First-principles data

r2SCAN+rVV10 gives Mg2HgCdSe4 in I-42m an energy above the convex hull of 26 meV atom⁻¹, a cohesive energy of 3.02 eV atom⁻¹, a density ρ of 5.15 g/cm^3 and an energy of formation including the spin-orbit interaction of -0.957 eV atom⁻¹.

r2SCAN meta-GGA gives monoclinic Ca8IrPt2 in Cm, No. 8 an Ir 5d electron count per atom (filled states) of 8.9, a centre of gravity of the occupied Ir 5d states with respect to the Fermi energy of -1.92 eV, a Pt 5d electron count per atom (filled states) of 9.5 and a centre of gravity of the occupied Pt 5d states with respect to the Fermi energy of -2.98 eV.

r2SCAN meta-GGA predicts that orthorhombic Y4Pt3Ga in Pmm2, No. 25 has a L* of 73, an a* value of 2, a b* value of -1 and a chroma in the CIE L*a*b* colour space of 3.

r2SCAN meta-GGA gives orthorhombic V13Al3 in Amm2, No. 38 an average QTAIM atomic volume of V of 13.5 Å³ and an average QTAIM atomic volume of Al of 15.3 Å³.